DFT results

Within r2SCAN with semicore states, an O atom (bonded to 2 In and 2 Zn at 2.01 to 2.19 Å) in amorphous multicomponent oxide with In, Ga and Zn cations in a mole ratio of 10:1:1 (non-defective cell, melt-quench realization 5) (remark: such values missed their lab check; a learned potential made the glass) is found to have a C_Q (e²qQ/h) of ¹⁷O of -3.28 MHz. An O atom (bonded to 2 Ga and 2 Zn; 2.44 Å from the defect) at an O vacancy holding two H (charge 0; as two H on metals; the missing O was bonded to 3 Ga; nearest metals Ga at 1.8 Å, Ga at 2.1 Å, Ga at 2.2 Å, Ga at 3.1 Å and Zn at 3.4 Å) in amorphous Ga-Zn-O with Ga:Zn = 5:1 was studied in LAK on r2SCAN geometries (remark: such values missed their lab check; a learned potential made the glass), where its C_Q (e²qQ/h) of ¹⁷O equals 4.01 MHz. Within DFT (r2SCAN), an O atom (bonded to 2 Ga and 1 Zn; 3.07 Å from the defect) at an O vacancy holding one H (charge +1; as H on metal; the missing O was bonded to 2 In and 2 Zn; nearest metals Zn at 2.0 Å, In at 2.3 Å, In at 2.3 Å, Zn at 3.0 Å and Zn at 3.1 Å) in amorphous In-Ga-Zn oxide (In:Ga:Zn = 2:1:3) (remark: such values missed their lab check; a learned potential made the glass) is found to have a C_Q (e²qQ/h) of ¹⁷O of 5.24 MHz and a η (EFG) of 0.75. An O atom (bonded to 3 In and 1 Zn; 3.73 Å from the defect) at interstitial H (charge -1; as a hydroxyl; nearest metals Ga at 2.5 Å, Ga at 2.5 Å, In at 2.6 Å, In at 2.7 Å and In at 2.8 Å) in amorphous multicomponent oxide with In, Ga and Zn cations in a mole ratio of 4:1:1 was studied in LAK on r2SCAN geometries (remark: such values missed their lab check; a learned potential made the glass; the structure isn't a minimum in HSE06; metals trap two of the electrons, and in HSE06 such forms are almost never as stable as charge +1), where its C_Q (e²qQ/h) of ¹⁷O equals 1.61 MHz. An O atom (bonded to 1 In and 2 Ga; 3.64 Å from the defect) at interstitial H (charge +1; as a hydroxyl; nearest metals Ga at 2.4 Å, In at 2.6 Å, In at 2.7 Å, In at 3.0 Å and Ga at 3.1 Å) in amorphous In-Ga oxide (In:Ga = 1:2) was studied in HSE06 on r2SCAN geometries (remark: such values missed their lab check; a learned potential made the glass), where its C_Q (e²qQ/h) of ¹⁷O equals 5.02 MHz. An O atom (bonded to 1 In and 3 Zn; 2.79 Å from the defect) at an O vacancy (charge +2; the missing O was bonded to 2 In and 2 Zn; nearest metals Zn at 2.1 Å, Zn at 2.2 Å, In at 2.3 Å, In at 2.8 Å and In at 3.3 Å) in amorphous In-Zn-O with In:Zn = 1:1 was studied in LAK on r2SCAN geometries (remark: such values missed their lab check; a learned potential made the glass), where its C_Q (e²qQ/h) of ¹⁷O equals 1.55 MHz. Within HSE06 on r2SCAN geometries, an O atom (bonded to 2 In and 2 Zn; 2.55 Å from the defect) at interstitial H (charge +1; as a hydroxyl; nearest metals Zn at 2.3 Å, Zn at 2.4 Å, Zn at 2.5 Å, Zn at 2.6 Å and In at 2.8 Å) in amorphous multicomponent oxide with In, Ga and Zn cations in a mole ratio of 1:3:6 (remark: such values missed their lab check; a learned potential made the glass; includes a lasting rearrangement of the glass) is found to have a C_Q (e²qQ/h) of ¹⁷O of 2.34 MHz. An O atom (bonded to 3 In; to 4 In without the defect; 3.78 Å from the defect) at interstitial H (charge -1; as H on metal; nearest metals In at 1.9 Å, In at 2.1 Å, In at 2.9 Å, In at 3.3 Å and In at 3.4 Å) in amorphous In2O3 was studied in HSE06 on r2SCAN geometries (remark: such values missed their lab check; a learned potential made the glass; usually not the lowest form at this charge), where its C_Q (e²qQ/h) of ¹⁷O equals -3.67 MHz.